* tetragonal Al1 Ir2 La1 Ti1 [I$\bar{4}$m2]: r²SCAN theoretical band gap 0.00 eV
* rhombohedral F2 Ni1 Te1 [R$\bar{3}$m]: HSE06 theoretical band gap 0.00 eV